- (11-20) TiZnGa surface [P63/mmc], film thickness 4.2 Å: PBEsol+DMFT largest paramagnetic-state d-shell local moment at long times 0.411 Bohr magnetons, largest instantaneous d-shell moment m_inst 1.725 Bohr magnetons, quasiparticle mass renormalization 1.283
- Ta4SiSe8 [F-43m], Bi replacing Si, site fraction 1/4: SevenNet-0 (machine-learned potential) substitution energy 0.7 eV